DFT results

Cu self-diffusion along the Σ7 (111) twist grain boundary in fcc Cu by r²SCAN (remark: this method missed its lab check) => migration barrier of the Cu vacancy (along [3-2-1]) 0.66 eV, migration barrier of the Cu vacancy (along [14-5]) 0.66 eV, migration barrier of the Cu self-interstitial (along [3-2-1]) 0.16 eV, migration barrier of the Cu self-interstitial (along [14-5]) 0.16 eV